According to r2SCAN, Hf_Ta in tetragonal TaNb2Rh3 in P4/mmm (1 out of 4) has a ΔE_sub of -0.2 eV. According to r2SCAN, rhombohedral KRhSe2(11-20) in R-3m (3.9 Å thick layer) has a surface energy of 0.5 J m⁻². According to r2SCAN, a (001) slab of tetragonal PaCl4 (protactinium tetrachloride) in I41/amd (9.4 Å thick layer) (remark: doubtful: it includes the strain energy of another functional's geometry) has a surface energy of 0.1 J m⁻². At the PBEsol level, Pt2AuCu in P63/mmc shows a c33 of 310.9 GPa, a c44 of 36.51 GPa, a VRH Poisson's ratio of 0.370, an isotropic aggregate VP of 4.126 km s⁻¹, an aggregate shear-wave velocity VS of 1.876 km s⁻¹ and a Debye temperature from elastic constants of 256.9 K. At the vdW-DF2 level, Y2Mn3NiSi4 in P-4m2 shows a net magnetization of 0.5 μ_B/atom. According to BEEF-vdW, Ca4AuSnN2 in Amm2 has a D(E) averaged from about 0.2 eV below to about 0.2 eV above EF of 0.259 states/eV per atom. According to HSE06, Zn_Al in tetragonal TiAlN2 in I-42d (1 out of 8) (remark: doubtful: the cells may differ in a second way, such as a distortion that only some of them made, so their differences needn't come from the stated change) has a D(E) averaged from about 0.4 eV below to about 0.4 eV above EF of 0.238 states/eV per atom. According to LDA, the (11-20) surface of MgCuAs in P3m1 (8.2 Å film) has an ionization potential of 4.3 eV. According to r2SCAN, the (100) surface of NbNi8 in I4/mmm (7.5 Å film) has a D(E) averaged from about 0.2 eV below to about 0.2 eV above EF of 0.891 states/eV per atom, a spin polarization near the Fermi level of -66.34 % and a largest local magnetic moment (spin contribution) of 0.937 μB. According to HSEsol, orthorhombic Sr2Rh3Sb4(001) in Fmmm (13.3 Å thick layer) has a work function of 3.7 eV. According to r2SCAN, cubic ordered CoAl1.5Ga0.5 in Pn-3m has a computed band gap Eg of 0.0 eV. At the mBEEF level, cubic WMn2Ga(110) in Fm-3m (8.3 Å thick layer) (remark: doubtful) shows a work function of 4.8 eV. According to PBEsol, WRh8 in I4/mmm has a compression modulus of 300 GPa. According to r2SCAN, orthorhombic TiPdP(001) in Pnma (14.6 Å thick layer) has a D(E) averaged from about 0.2 eV below to about 0.2 eV above EF of 0.812 states/eV per atom. At the PET-OMat-S (machine-learned potential) level, triclinic Co2NiPd2Pt5Cu6 in P1 shows a formation energy from the elements of 0.0 eV/atom. At the EAM (force field) level, tetragonal PtAgCu2(110) in P4/mmm (5.9 Å thick layer) shows a surface energy of 1.7 J m⁻².